First-principles data

Crystal  Symmetry  Theory  Result
Zr$_3$Mn$_2$Rh  P4/mmm  DFT (r2SCAN)  NN Zr–Rh separation 2.84 angstrom; NN Zr–Mn separation 2.86 angstrom
SrNi2Cu  R-3m  DFT (r2SCAN)  mean Bader basin volume V$_{Bader}$ of Sr 20.6 Å³; mean Bader basin volume V$_{Bader}$ of Ni 17.7 Å³; mean Bader basin volume V$_{Bader}$ of Cu 18.3 Å³
ordered IrGe$_{0.5}$Si$_{0.5}$  P2$_1$/c  DFT (r2SCAN)  absorption cross section per particle volume (C$_{abs}$/V) for a small sphere immersed in water, 400 to 700 nm 8.5 μm²/μm³; absorption cross section per particle volume (C$_{abs}$/V) for a small sphere immersed in water, 700 to 1350 nm 6.7 μm²/μm³
ordered LaIn$_{0.75}$Ga$_{0.25}$  Pmm2  DFT (r2SCAN)  magnetisation μ$_{0M}$ 0.025 T; spin polarisation P(E$_F$) 28 %
BiIrCl$_6$  C2  r²SCAN shifted to the HSE06 gap + spin-orbit coupling  RI (long-wavelength limit) 2.13; high-frequency relative permittivity 4.52; refractive index at 589 nm 2.26; zero-frequency electronic birefringence Δn(0) 0.135; birefringence Δn at 589 nm 0.200; direct absorption onset at α = 1 μm⁻¹ 2.66 eV
SrU(BO$_3$)$_2$  R$\bar{3}$  hybrid DFT (HSE06)  calculated band-gap energy 3.43 eV
CaRh6SiSb3  P-6m2  DFT (r2SCAN)  reflectance dip wavelength 560 nm; reflectivity at the dip wavelength 49 %
Cs$_3$Sm$_3$ZrS$_8$  R$\bar{3}$m  r²SCAN+rVV10  valence-band separation E$_{v1}$ − E$_{v2}$ 0.00 eV
AuInF$_6$  P4$_1$2$_1$2  DFT (r2SCAN)  energy above the ground-state hull 0.0 meV atom⁻¹; cohesive energy of the solid 3.37 eV per atom; crystallographic density D$_x$ 6.46 g/cm^3; E$_{form}$ (SOC) -1.997 eV per atom
Ti$_4$CrGe$_3$  I4/mcm  DFT (r2SCAN)  magnetic moment 0.00 μB per atom
BaCo$_2$(AsO$_4$)$_2$  P$\bar{1}$  r²SCAN+U  mean Bader basin volume V$_{Bader}$ of Ba 23.8 Å³; mean Bader basin volume V$_{Bader}$ of Co 10.7 Å³; mean Bader basin volume V$_{Bader}$ of As 7.5 Å³; mean Bader basin volume V$_{Bader}$ of O 14.7 Å³
MgIr$_2$Ga$_3$  Cmmm  DFT (r2SCAN)  V/N 17.8 Å³/atom
La$_2$Ir$_3$PtSi$_4$  P$\bar{4}$m2  DFT (r2SCAN)  modulus of rigidity 65.6 GPa; modulus of elasticity in tension 175 GPa; Poisson coefficient 0.33; crystallographic density D$_x$ 10.9 g/cm^3; K 172 GPa; universal anisotropy index (5G_V/G$_R$ + K$_V$/K$_R$ − 6) 0.36
YbAuSn  Imm2  DFT (r2SCAN)  unscreened plasma energy of the conduction electrons 2.04 eV; lowest principal unscreened plasma frequency 1.52 eV; lowest plasmon energy ħω_pl 13.00 eV; absorptance averaged over the solar spectrum in the opaque limit 44 %; fraction of daylight transmitted by a 10-nm-thick film 22 %; hyperbolic bandwidth 0.00 eV
SmPtSn  Pnma  DFT (r2SCAN)  bulk modulus B$_0$ 114 GPa
Gd$_4$Po$_3$S$_4$  C2/m  r²SCAN+rVV10 shifted to the HSE06 gap  real part of the refractive index for E ∥ b at 589 nm 3.16; 589 nm refractive index along an indicatrix axis inclined at 42° to a 3.26; refractive index n for 589 nm light polarised at 30° to the c axis 4.43
BaCa$_2$PtO$_5$  Immm  DFT (r2SCAN)  elastic tensor component C$_{44}$ 72.4 GPa; elastic tensor component C$_{55}$ 71.0 GPa; elastic tensor component C$_{66}$ 36.9 GPa
RuAgAs  P4/nmm  DFT (r2SCAN)  main component V$_{zz}$ of the EFG tensor at As -5.97 ×10²¹ V/m²; EFG asymmetry (As) 0.00; magnitude of the As quadrupole coupling constant 44.9 MHz; highest ν$_{NQR}$(As) 22.5 MHz
ScPd$_4$Au  Cmmm  DFT (r2SCAN)  scandium 3d density of states at the Fermi energy per eV per scandium atom 0.23; palladium 4d density of states at the Fermi energy per eV per palladium atom 0.20; gold 5d density of states at the Fermi energy per eV per gold atom 0.062
Ti$_2$Rh$_3$  I4/mmm  DFT (r2SCAN)  plasma energy 3.79 eV; rms electron group velocity at E$_F$ 3.21 ×10⁵ m/s; electrical resistivity times electron MFP 12.4 ×10⁻¹⁶ Ω m²; minimum plasma frequency 3.76 eV; maximum plasma frequency 3.80 eV; ρ$_{0λ}$ along the best axis 12.1 ×10⁻¹⁶ Ω m²
Ba$_2$Ir$_2$Sn$_2$N  C2/m  DFT (r2SCAN)  average Bader charge of Ba 1.32 e; average Bader charge of Ir -0.83 e; average Bader charge of Sn 0.09 e; average Bader charge of N -1.14 e
BiCu3Cr4O12  Im-3  r²SCAN+U  real permittivity ε′ at 633 nm 6.5; dielectric loss factor ε″ at 633 nm wavelength 1.8
SrAu$_5$Al$_3$  Cmcm  DFT (r2SCAN)  Fermi-level density of states g(E$_F$) in the presence of SOC 0.34 per eV per atom
Co$_2$TiIn  Fm$\bar{3}$m  DFT (r2SCAN)  bulk modulus B$_0$ 149 GPa